Within r²SCAN+rVV10, the reaction Ge-H* + MoO2Cl2 → Ge-MoO2Cl* + HCl on Si0.5Ge0.5(100)-(2×1) with the dangling bond of each dimer atom saturated by one H (1.22 nm² of surface per supercell) (remark: one random arrangement of the alloy) is found to have a Mo–Ge bond length of the newly formed bond in the product of 2.57 Å.